Simulation summary

When gaseous Pt(acac)2 (from the crystal with space group P-1, 1 formula unit per primitive cell) is calculated with rev-vdW-DF2, the dipole moment is 0.00 D, the lowest harmonic wavenumber is 40 cm-1 and the mean Pt-O bond length is 1.991 Å.
When the Ne–Mn pair (neutral atoms, isolated) (lowest-energy state found, μ > 0 for Mn(δ+) polarity) is calculated with scalar-relativistic r2SCAN, the dipole moment (0.125 Å apart) is -1.01 D, the dipole moment (0.15 Å apart) is -0.87 D, the dipole moment (0.2 Å apart) is -0.46 D, the dipole moment (0.25 Å apart) is -0.20 D, the dipole moment (0.3 Å apart) is -0.12 D and the dipole moment (0.35 Å apart) is 0.27 D.
We ran scalar-relativistic r2SCAN on the O–P pair (neutral atoms, isolated) (lowest-energy state found, μ > 0 for P(δ+) polarity) and found that its dipole moment (0.1 Å apart) is 3.99 D, its dipole moment (0.125 Å apart) is 3.74 D, its dipole moment (0.15 Å apart) is -2.64 D, its dipole moment (0.2 Å apart) is -3.12 D, its dipole moment (0.25 Å apart) is -3.56 D and its dipole moment (0.3 Å apart) is -3.94 D.
We ran ωB97M-V without VV10//ωB97X-D3(BJ) on gaseous AlCl2(NHtBu) (name: (tert-butylamido)dichloroaluminium) and found that its dipole moment is 2.75 D.
We ran ωB97M-V without VV10//ωB97X-D3(BJ) on gaseous ZrClBr3 (name: tribromochlorozirconium) and found that its dipole moment is 0.09 D.
When gaseous TaBr5 is calculated with PBE0-D3(BJ), the dipole moment is 0.00 D, the HOMO energy is -8.23 eV, the calculated HOMO-LUMO gap is 4.51 eV, the zero-point energy is 11.2 kJ/mol and the standard entropy at 298 K is 447 J/(mol K).
We ran ωB97M-V without VV10//ωB97X-D3(BJ) on gaseous SiH2(NEtMe) (name: (ethylmethylamido)dihydridosilicon) and found that its dipole moment is 1.70 D.
We ran PBE0-D3(BJ) on gaseous [GaMe2(NEt2)]2 and found that its dipole moment is 0.70 D, its HOMO energy is -6.60 eV, its calculated HOMO-LUMO gap is 6.28 eV, its zero-point energy is 1118.5 kJ/mol, its standard entropy at 298 K is 688 J/(mol K) and its harmonic wavenumber of the strongest infrared band is 3124 cm-1.
When gaseous MoOF4 is calculated with ωB97X-D3(BJ), the dipole moment is 0.24 D.
We ran PBE0-D3(BJ) on gaseous LaCp2Me and found that its dipole moment is 3.39 D, its HOMO energy is -5.73 eV, its calculated HOMO-LUMO gap is 4.42 eV, its zero-point energy is 524.5 kJ/mol, its standard entropy at 298 K is 488 J/(mol K) and its harmonic wavenumber of the strongest infrared band is 786 cm-1.
When gaseous Ru(PhEt)(dmbd) (name: (2,3-dimethylbutadiene)(ethylbenzene)ruthenium) is calculated with ωB97M-V without VV10//ωB97X-D3(BJ), the dipole moment is 2.43 D.
When the Ca–Kr pair (neutral atoms, isolated) (lowest-energy state found, μ > 0 for Kr(δ+) polarity) is calculated with scalar-relativistic r2SCAN, the dipole moment (0.6 Å apart) is -1.42 D, the dipole moment (0.7 Å apart) is -0.99 D, the dipole moment (0.8 Å apart) is -0.68 D, the dipole moment (0.9 Å apart) is -0.38 D, the dipole moment (1 Å apart) is 0.65 D and the dipole moment (1.1 Å apart) is 0.67 D.
We ran PBE0-D3(BJ) on gaseous Hf(OMe)4(PH3) and found that its dipole moment is 1.61 D, its HOMO energy is -7.29 eV, its calculated HOMO-LUMO gap is 6.90 eV, its zero-point energy is 500.3 kJ/mol, its standard entropy at 298 K is 627 J/(mol K) and its harmonic wavenumber of the strongest infrared band is 1225 cm-1.
We ran rev-vdW-DF2 on gaseous Y(C5HMe4)3 (C5HMe4 has SMILES Cc1c(C)c(C)[cH-]c1C) (from the crystal with space group R-3, 2 formula units per primitive cell) and found that its dipole moment is 0.03 D, its lowest harmonic wavenumber is 40 cm-1 and its mean Y-C bond length is 2.718 Å.
We ran scalar-relativistic r2SCAN on an isolated pair of neutral Mg and Ti atoms (lowest electronic state found, positive if the Ti end is positive) and found that its dipole moment (1.6 Å apart) is 0.96 D, its dipole moment (1.8 Å apart) is 2.29 D, its dipole moment (2 Å apart) is 0.96 D, its dipole moment (2.2 Å apart) is 0.48 D, its dipole moment (2.4 Å apart) is 0.52 D and its dipole moment (2.6 Å apart) is 0.59 D.
We ran rev-vdW-DF2 on gaseous Co(C6H12N3S2)3 (C6H12N3S2 has SMILES CN(C)C(=S)N=C([S-])N(C)C) (from the crystal with space group Pca21, 4 formula units per primitive cell) and found that its dipole moment is 3.31 D and its mean Co-S bond length is 2.240 Å.
We ran ωB97M-V without VV10//ωB97X-D3(BJ) on gaseous Ni(CO)2(SMe2) (name: dicarbonyl(dimethyl sulfide)nickel) and found that its dipole moment is 4.44 D.
We ran ωB97M-V without VV10//ωB97X-D3(BJ) on gaseous Ru(CO)3(NH3) (name: amminetricarbonylruthenium) and found that its dipole moment is 6.27 D.
When the Pd–Cd pair (neutral atoms, isolated) (lowest-energy state found, μ > 0 for Cd(δ+) polarity) is calculated with scalar-relativistic r2SCAN, the dipole moment (1.4 Å apart) is -0.27 D, the dipole moment (1.5 Å apart) is -0.38 D, the dipole moment (1.6 Å apart) is -0.27 D, the dipole moment (1.8 Å apart) is 0.02 D, the dipole moment (2 Å apart) is 0.17 D and the dipole moment (2.2 Å apart) is 0.24 D.
When gaseous Ga(C9H19N2)2Cl (C9H19N2 has SMILES CCC(=NC(C)C)[N-]C(C)C) (from the crystal with space group C2/c, 2 formula units per primitive cell, hypothetical packing copied from the Al analogue) is calculated with rev-vdW-DF2, the dipole moment is 5.04 D, the mean Ga-Cl bond length is 2.226 Å and the mean Ga-N bond length is 2.053 Å.
We ran ωB97X-D3(BJ) on gaseous TiHF3 and found that its dipole moment is 0.28 D.
When gaseous MoCl4 (name: molybdenum tetrachloride) is calculated with ωB97M-V without VV10//ωB97X-D3(BJ), the dipole moment is 0.00 D.
When gaseous Al(CH3N(CH3)NH)(CH3)2 is calculated with ωB97X-D3(BJ), the dipole moment is 2.86 D.
We ran scalar-relativistic r2SCAN on the F–S pair (neutral atoms, isolated) (lowest-energy state found, μ > 0 for S(δ+) polarity) and found that its dipole moment (0.35 Å apart) is 1.38 D, its dipole moment (0.4 Å apart) is 1.31 D, its dipole moment (0.45 Å apart) is 0.76 D, its dipole moment (0.5 Å apart) is -1.25 D, its dipole moment (0.6 Å apart) is -3.04 D and its dipole moment (0.7 Å apart) is -3.80 D.
When gaseous SiCl(OiPr)3 is calculated with PBE0-D3(BJ), the dipole moment is 0.22 D, the HOMO energy is -8.32 eV, the calculated HOMO-LUMO gap is 8.11 eV, the zero-point energy is 787.4 kJ/mol, the standard entropy at 298 K is 584 J/(mol K) and the harmonic wavenumber of the strongest infrared band is 1099 cm-1.
When gaseous Ir(NO) (name: nitrosyliridium) is calculated with ωB97M-V without VV10//ωB97X-D3(BJ), the dipole moment is 2.86 D.
We ran scalar-relativistic r2SCAN on the K–Ru pair (neutral atoms, isolated) (lowest-energy state found, μ > 0 for Ru(δ+) polarity) and found that its dipole moment (1.2 Å apart) is 1.13 D, its dipole moment (1.3 Å apart) is 0.71 D, its dipole moment (1.4 Å apart) is 0.29 D, its dipole moment (1.5 Å apart) is -0.40 D, its dipole moment (1.6 Å apart) is -1.09 D and its dipole moment (1.8 Å apart) is -2.43 D.
We ran ωB97X-D3(BJ) on gaseous Sn(CH3)Cl3 and found that its dipole moment is 3.38 D.
We ran ωB97M-V without VV10//ωB97X-D3(BJ) on gaseous In(dmae) (name: (2-dimethylaminoethoxo)indium) and found that its dipole moment is 4.09 D.
We ran rev-vdW-DF2 on gaseous Ga(C5H10NOS)(Et)2 (C5H10NOS has SMILES CCN(CC)C(=O)[S-]) (from the crystal with space group P21/c, 4 formula units per primitive cell, hypothetical packing copied from the In analogue) and found that its dipole moment is 3.08 D, its mean Ga-S bond length is 2.428 Å and its mean Ga-C bond length is 1.977 Å.
When gaseous CrO2(NMe2)2 is calculated with PBE0-D3(BJ), the dipole moment is 4.50 D, the HOMO energy is -6.30 eV, the calculated HOMO-LUMO gap is 4.01 eV, the zero-point energy is 450.3 kJ/mol, the standard entropy at 298 K is 448 J/(mol K) and the harmonic wavenumber of the strongest infrared band is 2994 cm-1.
When gaseous Zn(CH3)I is calculated with ωB97X-D3(BJ), the dipole moment is 2.06 D.